Simulation summary

Within DFT (r2SCAN), the (Sn_Ga–Cd_Ga) defect complex in wurtzite GaN (P6_3mc, hexagonal) (charge 0) is found to have a QTAIM charge of a single Ga atom 4.0 Å away from the defect centre of 1.62 e, a Ga Bader charge (mean of 2 atoms, 4.2 Å from defect centre) of 1.62 e, a Ga Bader charge (mean of 2 atoms, 4.6 Å from defect centre) of 1.62 e and a QTAIM charge of a single N atom 4.6 Å away from the defect centre of -1.62 e.

The (S_P–N_P) defect complex in zinc blende GaP (F-43m, cubic) (charge +1, atom: Ga with 1 N at 2.02 Å, 2 P at 2.37 Å and 1 S at 2.52 Å, 2.0 Å from the defect) was studied in DFT (r2SCAN), where its ground-state q_Bader(Ga) equals 1.04 e and its shift in the QTAIM atomic charge of Ga from its value in the defect-free crystal equals 0.24 e.

The point defect Ga_B in hexagonal TiB2 (P6/mmm, hexagonal) was studied in DFT (r2SCAN), where its Bader charge on Ga equals -0.50 e, its local magnetic moment on Ga equals 0 μB, its V_rel equals 11.3 Å3, its minimum Ga-B distance equals 1.93 Å and its minimum Ga-Ti distance equals 2.46 Å.

Within r2SCAN on r2SCAN+rVV10 geometries, a Ga atom (bonded to 3 C, and to O of the surface) of intact adsorbed GaMe3 on α-quartz-type SiO2(10-10) with a vicinal silanol density of 7.6 per nm² (coverage 0.76 per nm²) is found to have a Bader atomic charge q(Ga) in the electronic ground state of 1.34 e, a Bader charge on core-ionised Ga, counting the hole's positive charge of 1.62 e and a Bader electrons gained by the adsorbate upon core-hole creation (overestimates the charge transfer) of 0.10.

A surface Ga atom (bonded to 5 O; 1.7 Å below the adsorbate-free surface's top heavy atom) beside intact adsorbed hexafluoroacetylacetone (enol) on clean β-Ga2O3(010) surface (coverage 0.73 per nm²) was studied in r2SCAN on r2SCAN+rVV10 geometries (remark: the surface is metastable, as it has a lower form; at best metastable, as a reacted form is lower; a bond of the surface opens), where its Bader atomic charge q(Ga) in the electronic ground state equals 1.95 e and its Bader charge on core-ionised Ga, counting the hole's positive charge equals 2.33 e.

Within DFT (r2SCAN), the (Li_i–Mg_Ga) defect complex in ZB GaAs (charge 0) is found to have a Ga Bader charge (mean of 2 atoms, 5.9 Å from defect centre) of 0.68 e.

Within r2SCAN on r2SCAN+rVV10 geometries, a surface Ga atom (bonded to 3 As, and to Cl of the adsorbate; 0.6 Å below the adsorbate-free surface's top heavy atom) beside intact adsorbed HfCl4 on clean (110)-oriented In0.5Ga0.5As surface (coverage 0.69 per nm²) (remark: the alloy is an ordered stand-in) is found to have a Bader atomic charge q(Ga) in the electronic ground state of 0.78 e and a Bader charge on core-ionised Ga, counting the hole's positive charge of 0.72 e.

The point defect Ga_Ni in orthorhombic Ni2Si (Pnma, orthorhombic) (the lowest of the inequivalent sites) was studied in DFT (r2SCAN), where its Bader charge on Ga equals 0.45 e, its local magnetic moment on Ga equals 0 μB, its V_rel equals 5.3 Å3, its minimum Ga-Ni distance equals 2.42 Å and its minimum Ga-Si distance equals 2.51 Å.

Ga on Ta's site in TaC (Fm-3m) was studied in DFT (r2SCAN), where its Bader charge on Ga equals 1.48 e, its local magnetic moment on Ga equals 0 μB and its minimum Ga-C distance equals 2.22 Å.

Ga migration by the vacancy mechanism in W (Pm-3n) (on W's site, paired with a vacancy of W) was studied in DFT (r2SCAN), where its Bader charge of Ga in the lowest-energy configuration equals -0.35 e, its magnetic moment of Ga in the lowest-energy state equals 0 μB, its defect-induced volume change upon relaxation, lowest-energy state equals -8.7 Å3 and its nearest gallium-tungsten separation in the lowest-energy state equals 2.75 Å.

Within DFT (r2SCAN), vacancy-assisted gallium migration in cubic TiN (Fm-3m, cubic) (on N's site, paired with a vacancy of N) is found to have a Bader charge of Ga in the lowest-energy configuration of -1.20 e, a magnetic moment of Ga in the lowest-energy state of 0 μB, a defect-induced volume change upon relaxation, lowest-energy state of 13.0 Å3 and a nearest gallium-titanium separation in the lowest-energy state of 2.28 Å.

Within DFT (r2SCAN), an extra Ga atom in amorphous SiO2 of low density (charge +2, mean over cells' lowest sites) (remark: the glass is a bond-switching model) is found to have a Bader charge on the Ga atom of 1.43 e and a total magnetic moment of 1 μB.

Within DFT (r2SCAN), the point defect Ga_Ti in hexagonal Ti2AlC (P6_3/mmc, hexagonal) is found to have a Bader charge on Ga of 0.40 e, a local magnetic moment on Ga of 0 μB, a V_rel of -1.2 Å3 and a minimum Ga-C distance of 2.20 Å.

an Ga atom occupying an W site in amorphous Ru46W28N26 (mean over sites) was studied in DFT (r2SCAN) (remark: a learned potential made the glass), where its Bader charge on the Ga atom equals 0.78 e, its volume assigned to gallium by Bader partitioning of the charge density equals 11.7 Å3, its Ga magnetic moment equals 0 μB and its shortest interatomic distance from Ga equals 2.05 Å.